Ta4CN [I-4m2] by DFT (r2SCAN) => density of states N(E) averaged over approximately EF ± 0.2 eV 0.718 states/eV per atom, intraband plasma frequency ωp (isotropic average) 3.824 eV, free-carrier plasma energy in the ab plane 4.195 eV, Drude plasma frequency for light polarized along c 2.945 eV, ρ0λ averaged over transport directions 11.71 10⁻¹⁶ Ω m², (ρλ)_ab 9.892 10⁻¹⁶ Ω m²
tetragonal Y3Hg2Ga [P4/mmm] by DFT (LDA) => density of states N(E) averaged over approximately EF ± 0.2 eV 0.960 states/eV per atom
tetragonal TiNiAl2 [P4/mmm] by DFT (LDA) => density of states N(E) averaged over approximately EF ± 0.2 eV 0.502 states/eV per atom, mean Fermi velocity ⟨vF⟩ 3.828 10⁵ m/s, intraband plasma frequency ωp (isotropic average) 4.387 eV, free-carrier plasma energy in the ab plane 4.361 eV, Drude plasma frequency for light polarized along c 4.438 eV, ρ0λ averaged over transport directions 11.95 10⁻¹⁶ Ω m²
HfTiSi [P4/nmm], +0.8% uniaxial strain along [110] by HISS => density of states N(E) averaged over approximately EF ± 0.2 eV 0.553 states/eV per atom, ΔE vs. the undeformed cell 0.383 meV per atom, axial stress under uniaxial loading (tensile positive) 1.061 GPa
tetragonal TiNb2N [P4/nmm], lattice fixed to that of HfNb2N by DFT (LDA) => density of states N(E) averaged over approximately EF ± 0.2 eV 0.739 states/eV per atom
L10 NiPd [P4/mmm] by DFT-PBEsol => density of states N(E) averaged over approximately EF ± 0.2 eV 1.605 states/eV per atom, mean Fermi velocity ⟨vF⟩ 2.848 10⁵ m/s, near-EF spin polarization -74.95 %, maximum spin magnetic moment on a single atom 0.801 μB
CoAsS [Pmn21] by DFT-PBEsol => density of states N(E) averaged over approximately EF ± 0.2 eV 0.087 states/eV per atom
SrScZn2Ga2 [P-3m1] by DFT-PBEsol => density of states N(E) averaged over approximately EF ± 0.2 eV 0.423 states/eV per atom, G_VRH 45.68 GPa, E_VRH 110.0 GPa, elastic tensor component C11 156.8 GPa, elastic tensor component C12 34.08 GPa, elastic tensor component C13 26.59 GPa
trigonal Zr4Si2CN [P-3m1], -0.75% (0001) biaxial strain by DFT (LDA) => density of states N(E) averaged over approximately EF ± 0.2 eV 0.340 states/eV per atom, ΔE vs. the undeformed cell 1.457 meV per atom, ⟨σ∥⟩ (tension positive) -2.145 GPa
rhombohedral VPbO2 [R-3m] by DFT (LDA) => density of states N(E) averaged over approximately EF ± 0.2 eV 1.020 states/eV per atom, mean Fermi velocity ⟨vF⟩ 2.108 10⁵ m/s, near-EF spin polarization 90.23 %, maximum spin magnetic moment on a single atom 1.656 μB
B2 VRu, -3% (111) biaxial strain, out-of-plane dimension fixed by DFT (LDA) => density of states N(E) averaged over approximately EF ± 0.2 eV 1.478 states/eV per atom, mean Fermi velocity ⟨vF⟩ 3.285 10⁵ m/s
rhombohedral Si3Te4 [R-3m] by optB86b-vdW (remark: doubtful) => density of states N(E) averaged over approximately EF ± 0.2 eV 0.436 states/eV per atom
VRh [P2/m], +2% biaxial strain in the (001) plane, other dimensions held by hybrid DFT (HSE06) => density of states N(E) averaged over approximately EF ± 0.2 eV 0.443 states/eV per atom, ΔE vs. the undeformed cell 18.18 meV per atom, ⟨σ∥⟩ (tension positive) 10.45 GPa
orthorhombic HfRhNiCu [Pmmm], +1.6% (001) biaxial strain by WC => density of states N(E) averaged over approximately EF ± 0.2 eV 0.270 states/eV per atom, mean Fermi velocity ⟨vF⟩ 3.114 10⁵ m/s, ⟨σ∥⟩ (tension positive) 4.549 GPa
tetragonal PtPd2In [P4/mmm] by r²SCAN-L => density of states N(E) averaged over approximately EF ± 0.2 eV 0.800 states/eV per atom, mean Fermi velocity ⟨vF⟩ 3.705 10⁵ m/s
tetragonal ScZr2MgN [P4/mmm], +2.4% (001) biaxial strain by rSCAN => density of states N(E) averaged over approximately EF ± 0.2 eV 0.479 states/eV per atom, ΔE vs. the undeformed cell 16.99 meV per atom, ⟨σ∥⟩ (tension positive) 6.022 GPa
orthorhombic Y5SbBi4 [Immm] by DFT (LDA) => density of states N(E) averaged over approximately EF ± 0.2 eV 0.154 states/eV per atom
orthorhombic W6MoRh [Cmmm] by HISS => density of states N(E) averaged over approximately EF ± 0.2 eV 0.485 states/eV per atom
trigonal Ni2AuSn2 [P3m1], under 6 GPa by DFT-PBEsol => density of states N(E) averaged over approximately EF ± 0.2 eV 0.387 states/eV per atom
tetragonal ScPt2Cd [I-4m2], lattice fixed to that of ScPt2In by hybrid DFT (HSE06) => density of states N(E) averaged over approximately EF ± 0.2 eV 0.310 states/eV per atom, mean Fermi velocity ⟨vF⟩ 6.685 10⁵ m/s
HfZrSe2Te2 [Cm], -3% biaxial strain in the (100) plane by r²SCAN+D3(BJ)-ATM => density of states N(E) averaged over approximately EF ± 0.2 eV 0.200 states/eV per atom, ΔE vs. the undeformed cell 17.38 meV per atom, ⟨σ∥⟩ (tension positive) -3.434 GPa
monoclinic In3AlN3Sb [Cm] by DFT (r2SCAN) => density of states N(E) averaged over approximately EF ± 0.2 eV 0.033 states/eV per atom
indium monotelluride-II by hybrid DFT (HSE06) => density of states N(E) averaged over approximately EF ± 0.2 eV 0.470 states/eV per atom, mean Fermi velocity ⟨vF⟩ 9.645 10⁵ m/s
Ni2AgSn2 [P3m1] by DFT-PBEsol => density of states N(E) averaged over approximately EF ± 0.2 eV 0.360 states/eV per atom, G_VRH 50.01 GPa, E_VRH 132.4 GPa, elastic tensor component C11 194.8 GPa, elastic tensor component C12 110.8 GPa, elastic tensor component C13 75.22 GPa
hexagonal HfZr2B6 [P6/mmm] by HSE12 => density of states N(E) averaged over approximately EF ± 0.2 eV 0.082 states/eV per atom, G_VRH 265.1 GPa, E_VRH 592.8 GPa, elastic tensor component C11 632.5 GPa, elastic tensor component C12 55.92 GPa, elastic tensor component C13 118.7 GPa
orthorhombic Hf2WTiSi4 [Pmm2] by rVV10 => density of states N(E) averaged over approximately EF ± 0.2 eV 0.605 states/eV per atom
orthorhombic ordered Ba0.5Ca0.5 [Pmmn], lattice fixed to that of BaSr by DFT (r2SCAN) => density of states N(E) averaged over approximately EF ± 0.2 eV 1.346 states/eV per atom, mean Fermi velocity ⟨vF⟩ 2.355 10⁵ m/s, intraband plasma frequency ωp (isotropic average) 1.847 eV, ρ0λ averaged over transport directions 43.95 10⁻¹⁶ Ω m²
Hf4Al2CB [P-3m1] by r²SCAN+rVV10 => density of states N(E) averaged over approximately EF ± 0.2 eV 0.411 states/eV per atom
monoclinic WNb [P21/m] by TPSS => density of states N(E) averaged over approximately EF ± 0.2 eV 0.686 states/eV per atom, mean Fermi velocity ⟨vF⟩ 6.003 10⁵ m/s
ScPS2 [C2/c] by DFT (r2SCAN) => density of states N(E) averaged over approximately EF ± 0.2 eV 0.396 states/eV per atom
hexagonal LaAuSn [P63mc] by r²SCAN+D3(BJ) (remark: doubtful: the average over energy may be far from the value at the Fermi level itself, and can even change the other way) => density of states N(E) averaged over approximately EF ± 0.2 eV 0.221 states/eV per atom
orthorhombic Ta2WNb3 [Amm2] by hybrid DFT (HSE06) => density of states N(E) averaged over approximately EF ± 0.2 eV 0.975 states/eV per atom